Cd–S bond oxidation in Cd(OH)(H2O)2-SH (CdS cluster model) by aqueous H2O2, 3 additional explicit water molecules, 1 M etchant, stepwise oxidation by ωB97M-V/SMD//B3LYP-D4 (remark: this method missed its lab check; includes the metal's uptake of water; the metal may hold too few waters) -> reactant-complex free energy at 25 °C, referenced to the free reactants -2.6 kJ/mol, Gibbs energy of the first transition state relative to the separated reactants (Cd-O forms and Cd-O breaks, 25 °C) 17.4 kJ/mol, Gibbs free energy of the intermediate (bond intact, new non-water ligand on the metal) relative to the separated reactants at 25 °C -3.7 kJ/mol, Gibbs free energy change from the separated reactants to the product complex at 25 °C -149.1 kJ/mol
Si3H8* → SiH3SiHSiH3* + H* step on a CoSi(100) slab with Co/Si termination and 1.3 iPr-amd per nm² already adsorbed, 1.56 nm² cell, iPr-amd: N,N'-diisopropylacetamidinate by optB88-vdW//rev-vdW-DF2 (remark: the same calculation in rev-vdW-DF2 missed its lab check on clean surfaces' barriers; an adsorbate has partly split; an adsorbed state may be short-lived; it may split as it lands) -> activation barrier relative to the adsorbed reactant 0.26 eV
bare, unpassivated (-111) surface of the monoclinic polymorph of HfO2, F atom (bonded to C; one of 3 alike) of intact adsorbed CF3COOH, θ = 0.76 nm⁻² by r²SCAN on r²SCAN+rVV10 geometries (remark: at best metastable, as a reacted form is lower; a bond of the surface opens) -> net Bader charge of the fluorine atom in the ground state -0.66 e, net Bader charge of the core-ionized fluorine atom, core-hole charge included 0.07 e, change in adsorbate Bader electron population from the ground state to the core-hole state (overestimates electron transfer) 0.15
clean Mo(100) + 10.1 S/nm², recoil ejection of Mo from the surface, Mo given momentum along the outward surface normal, 9 Mo-Mo and 4 Mo-S bonds to the rest of the surface, Δz = 1.56 Å below the highest atom, 0.79 nm² cell, 0 K by PBEsol on r²SCAN geometries (remark: the same calculation in r2SCAN missed its lab check on differences between elements' cohesive energies) -> energy cost of removing a neutral molybdenum atom with all atomic positions fixed 9.06 eV
amorphous In-Zn oxide (In:Zn = 2:1), O atom (neighbours Zn at 2.02 Å (which has 4 O), In at 2.10 Å (5 O), In at 2.25 Å (6 O), In at 2.28 Å (6 O); 2.65 Å from the defect) at an O vacancy holding one H (charge +1; as H on metal; the missing O was bonded to 3 In and 1 Zn; nearest metals In at 2.0 Å, Zn at 2.2 Å, In at 2.2 Å, In at 2.7 Å and Zn at 3.3 Å) by r2SCAN meta-GGA (remark: not checked against measurements; a learned potential made the glass; without the cell's charged background, about 0.2 eV higher per unit of positive charge; with the core hole its sign may differ) -> initial-state O 1s core-level binding energy shift relative to the O average in the defect-free film 0.46 eV, initial-state contribution to the O 1s binding energy shift, referenced to the same atom with no defect present 0.31 eV
WCl5 on hydroxylated bixbyite In2O3(111) with 3.4 bridging OH per nm², molecular adsorption, coverage 0.56 nm⁻² by r²SCAN+rVV10 (remark: the gap nearly closes, so it's sensitive to the cell and method; a bond of the surface opens) -> d_min(Cl_ads-In_surf) 2.59 Å, d_min(W_ads-O_surf) 1.75 Å, largest W-Cl bond length change upon adsorption 0.362 Å
Ba-doped m-Hf0.5Zr0.5O2 (P21/c), 3.12 cat% Ba, with 1.56% compensating O vacancies, in-plane cell vectors of the polar phase's (111) plane scaled by +2% biaxial strain, own orientation of lowest energy, one special quasi-random Zr16Hf15BaO63 cell by r²SCAN+rVV10 -> average bond distance of Ba to its bonded neighbors 2.580 Å
GaAs(110):OH,H (OH on each top Ga, H on each top As), recoil ejection of Ga(OH) from the surface, Ga(OH) launched as a whole with 6.641 eV along the outward normal, its Ga having 3 bonds to surface As and lying 1.94 Å below the outermost atom, 1.35 nm² surface cell, T = 0 K, single trajectory by r²SCAN molecular dynamics (remark: may be off, as the trajectory didn't conserve energy well) -> restoring force on the Ga(OH) group at t = 13.3 fs 1.89 eV/Å, restoring force on the Ga(OH) group at t = 28.3 fs 2.39 eV/Å, restoring force on the Ga(OH) group at t = 44.8 fs 2.41 eV/Å, restoring force on the Ga(OH) group at t = 62.8 fs 2.11 eV/Å, restoring force on the Ga(OH) group at t = 86.8 fs 1.89 eV/Å, restoring force on the Ga(OH) group at t = 118.3 fs 1.46 eV/Å
α-cristobalite SiO2(101) with 4.9 OCH3 per nm², Br atom (bonded to C of the surface; accepting an H bond from O) of reacted HBr (split into CH3Br (with CH3 from the slab, with no bond to the surface) and H (on O)), coverage 0.61 per nm² by PBEsol ΔSCF on r²SCAN+rVV10 geometries (remark: its lab check passed, but had no case like this; other products may be lower) -> Br 3d5/2 core ionization energy (relative to the vacuum level of the surface with no adsorbate, calibrated using one experimental peak) 75.45 eV
ordered Hf0.5Zr0.5O2 [Pc], pair made of Sr substituting for Hf and Y substituting for Hf, polar orthorhombic phase, Hf and Zr in alternate (001) planes, charge 0, spin 1/2, about C1 symmetry, nucleus: O with 2 Zr at 2.07 to 2.26 Å, 1 Hf at 2.15 Å and 1 O at 2.30 Å, 2.3 Å from the atom with the most spin by r²SCAN on HSE06 geometries (remark: a lower, rearranged state exists) -> nuclear quadrupole coupling constant of ¹⁷O -3.88 MHz, Voronoi spin population of the atom 0.274 electrons
sapphire (alumina), pair made of Ga substituting for Al and Cu in an interstitial position, spin-1 center in the +3 charge state, symmetry close to C1 by PBEsol on HSE06 geometries -> total net spin on aluminum atoms 0.01 electrons, total net spin on copper atoms 0.87 electrons, total net spin on gallium atoms 0.00 electrons, total net spin on oxygen atoms 1.12 electrons
dissociation of I from adsorbed SiI3OC(CH3)(CHC(CH3)(O)), leaving SiI2OC(CH3)(CHC(CH3)(O))* with I* also adsorbed, on the Co/Si-terminated (110) facet of CoSi2 by rev-vdW-DF2 (remark: this method missed its lab check; the saddle has no imaginary mode on a rigid slab) -> saddle-point energy with respect to the gaseous reactant -1.96 eV
cubic In2O3 (space group Ia-3) in which Bi replaces 3.12% of the In atoms (9.5×10²⁰ cm⁻³), dopants: neutral and periodic, site neighbors: 6 O, lattice: undoped r2SCAN, site symmetry: -3, SOC: off by TASK on r²SCAN geometries (remark: not checked against measurements; another form is close in energy, and other methods may prefer it) -> doping-induced shift of the lowest sublevel of the split valence band edge -0.045 eV, spectral weight carried by the lowest component of the split valence band maximum 51 %, doping-induced shift of the second-lowest VBM-derived level 0.004 eV, VBM spectral weight (second split component from the bottom) 46 %
trigonal tellurium [P3121], Ar in an interstitial position by HSE06 hybrid DFT (remark: a lower state may be missing; this method missed its lab check) -> only stable charge state 0.00 e
bare TiN(100) surface, Si atom (in C4H13N2Si; bonded to H and 2 N, and to Ti of the surface) of the adsorbed product of the step SiH(NMe2)3 → SiH(NMe2)2* + NMe2*, θ = 0.86 nm⁻² by RPBE ΔSCF on r²SCAN+rVV10 geometries (remark: its lab check passed, but had no case like this; the program warned about the relaxation's electronic state; the product may have lower forms; the hole is probably overscreened in this small cell) -> Si 2p3/2 core-level binding energy (CLBE, Fermi-level reference, aligned to one measured peak) 100.24 eV
Ti3SiC2 [P63/mmc], Cr on Ti's site, the lowest of the inequivalent sites by optB86b-vdW on r²SCAN geometries -> Cr site moment, m(Cr) 0.28 μ_B
Al4Sb3As [P-43m], Bi on Al's site, an ordered alloy by DD-RSH-CAM (remark: a charge may not be stable) -> highest stable defect charge state 2 e
initially bare C-type (bixbyite) Y2O3(111) after HBr adsorption to a surface coverage of 4.6 per square nanometer, 1.94 nm² surface cell by HSE06//r²SCAN+rVV10 (remark: a rebuilt layer, which a real surface needn't reach) -> modification-induced vacuum level shift, measured against the potential deep inside the slab 1.03 eV
surface reaction CHCHCHCHC* → CHCHC* + C2H2* on the Si termination of HfSi(210) indexed with b < c < a by harmonic transition-state theory on optB88-vdW//rev-vdW-DF2 (remark: the same calculation in rev-vdW-DF2 missed its lab check on barriers; a much lower path may exist) -> lg(k_fwd/s⁻¹) at 200 °C -4.4, lg(k_fwd/s⁻¹) at 300 °C -1.4, lg(k_fwd/s⁻¹) at 400 °C 0.7, log10 of the reverse rate constant in s⁻¹ at 300 °C, per site at unit coverages 1.3
thermal ALD growth of Rh on the Rh(111) surface by alternating pulses of (η5-C5H4Et)Rh(CO)2 and (CH3)3CNH2, doses: 10 Pa for 2 s then 100 Pa for 10 s, with 5 s purges by a mean-field microkinetic model on r²SCAN+rVV10//rev-vdW-DF2 (worse than guessing on published processes) (remark: this model missed its lab check; the model has no sink for the precursor's carbon, so any that stays limits growth; the slab's lower magnetic state isn't used; no growth of Rh, with solid C favoured; that may be false, as this functional puts deposition too far uphill) -> net Rh deposition per ALD cycle at 300 °C 0.00 atoms/nm²
an N dangling bond (backed by two Si) near the interface of Si3N4 on the polar faces of Al0.25Ga0.75N, 5.5 Å into the amorphous Si3N4 from interface 1, the metal face, (0001), of Al0.25Ga0.75N against Si3N4, total charge 0, reaction: N• + H2 → N-H + H by r²SCAN+rVV10 (remark: one path at one site in one model; not checked against measurements) -> reaction energy ΔE_r with non-interacting reactants and non-interacting products -0.01 eV
perovskite LaLuO3, (110) film at 0% biaxial strain, space group P-1, pseudocubic axes a ≤ b, single domain at 0 K and fixed strain by DFT (PBEsol) (remark: not checked against measurements) -> out-of-plane ε_r between E = −1 and +1 MV/cm 34.0, out-of-plane induced polarization at 1 MV/cm 2.93 μC/cm2, energy density ∫E dP on charging to 1 MV/cm along the surface normal 1.47 J/cm³
otherwise H-covered Si(110), band of the Si-H stretch of SiH bonded to three Si (4 modes per cell) beside the reacting site before the step SiCl4(g) → SiCl3* + Cl* (at two bonded surface atoms (bare Si and bare Si)), 1.3 nm² cell by DFT (PBEsol) (remark: not checked against measurements; rough, from few k-points) -> IR intensity per cell summed over both in-plane directions 260 km/mol
ZrSiO4 [I41/amd], interstitial H next to interstitial H, charge -1, spin 1/2, about C1 symmetry, nucleus: O with 1 Si at 1.61 Å and 2 Zr at 2.18 to 2.27 Å, 2.27 Å from the atom with the most spin by DD-PBE0 on HSE06 geometries (remark: this charge is never the stable one) -> ¹⁷O isotropic hyperfine coupling constant 4.27 MHz, ¹⁷O anisotropic hfi parameter (A∥ − a)/2 -1.86 MHz, nuclear quadrupole coupling constant of ¹⁷O 3.17 MHz, Voronoi spin population of the atom 0.024 electrons
amorphous In-Ga-Zn-O (In:Ga:Zn = 3:2:1), O atom (bonded to 3 In and 1 Zn at 1.97 to 2.39 Å), quenched structure 8, no defects by r2SCAN meta-GGA (remark: such values missed their lab check; a learned potential made the glass; the sign means little, as η is near 1) -> electric quadrupole coupling constant C_Q of the O-17 nucleus -2.02 MHz, EFG tensor asymmetry 0.90
interstitial H near the a-Al2O3/a-Si3N4 interface, host a-Al2O3, depth from interface 1: 4.6 Å, bonded neighbors: 1 O at q = +1, 1 Al at q = -1, Fermi level: VBM of a-Si3N4, reservoir: H2 molecules by HISS (remark: one site in one model; its depth differs with its charge; not checked against measurements) -> ΔH_f (q = +1) -1.45 eV
amorphous GeSe2, reaction Ge-Se + HCl → Ge-Cl + H-Se of one molecule with one Ge-Se bond, at one 2.5 Å bond picked for a low transition state, with the attacked Ge bonded to 3 Se, and the leaving Se to 2 Ge at an angle of 93° to the bond, in the product by r²SCAN+rVV10 (remark: a learned potential made the glass) -> Bader charge on the attacked Ge atom 0.81 e, q_Bader(leaving Se) -0.18 e, Bader charge of the molecule-derived Cl -0.60 e, Bader charge on the transferred H atom 0.02 e
gaseous CF3CN, name: trifluoroacetonitrile by binary-encounter-Bethe (BEB) theory on G0W0 levels//ωB97X-D3(BJ) (remark: not checked against measurements) -> total cross section for ionization by electron impact at 15 eV 0.0761 Å², total cross section for ionization by electron impact at 20 eV 1.04 Å², total cross section for ionization by electron impact at 30 eV 3.33 Å², total cross section for ionization by electron impact at 50 eV 6.02 Å², total cross section for ionization by electron impact at 70 eV 7.14 Å², total cross section for ionization by electron impact at 100 eV 7.63 Å²
the gas-phase protolysis Ta(CH3)(OH)2Cl2 + H2O → Ta(OH)3Cl2 + CH4 by PBE0-D3(BJ)//ωB97X-D3(BJ) (remark: the same calculation in ωB97M-V missed its lab check on transition metals' reaction enthalpies) -> enthalpy change of the reaction at 298 K -135.2 kJ/mol
CH2CHCH2 adsorbed on Al-terminated Ni2Al3(10-11) by rev-vdW-DF2 (remark: this method missed its lab check) -> ΔE_form (ref. CH4(g) and H2(g)) 1.60 eV
Cl-covered Si0.5Ge0.5(100) surface (2×1, 1 Cl on each dimer atom), etch step (*Si)2(*SiCl)GeCl + HCl(g) → (*Si)(*SiCl)GeCl2 + *SiH (HCl breaking the Ge-Si back bond), reacting Ge: initial d(Ge-Cl) = 2.16 Å, d(Ge-Si) = 2.40, 2.41, 2.46 Å, 2.41 Å bond broken, 1.22 nm² supercell by r²SCAN+rVV10 (remark: this method missed its lab check on barriers; a lower path may exist; one random arrangement of the alloy) -> E_act (adsorbed reactants → TS) 1.90 eV, transition-state energy relative to the separated reactants 1.73 eV, E_a,rev 1.46 eV, overall reaction barrier, taken as the greatest climb from any state to one after it 1.90 eV
outward transport of fluorine atoms at the ScSi (010) facet terminated by scandium, c shortest, b longest, 1.7 F atoms per nm², from the ground-state site at most 2.15 Å deep up to the ground-state surface site by BEEF-vdW + harmonic transition-state theory on rescaled rev-vdW-DF2 geometries and vibrations (remark: not checked against measurements; run without spin, though it may be magnetic; metastable, as a structure with a displaced host atom lies lower; a lower minimum on the inner side makes the barrier from there higher; the saddle leads to a state with a displaced host atom) -> log₁₀(k/s⁻¹) at 200 °C 11.2, log₁₀(k/s⁻¹) at 300 °C 11.5, log₁₀(k/s⁻¹) at 400 °C 11.7